DFT results

amorphous ternary oxide containing indium and zinc in a mole ratio of 1 to 5, Zn atom (bonded to 4 O at 1.99 to 2.09 Å) (the lower in coupling of 2 such), no defects, quench #6 | LAK on r2SCAN geometries (remark: such values missed their lab check; a learned potential made the glass) | ⁶⁷Zn quadrupole coupling C_Q (eQV_zz/h) -20.0 MHz